Compound, Symmetry, Theory, Formation energy [eV/atom]
Li9CrN5, P-1, r²SCAN, -0.7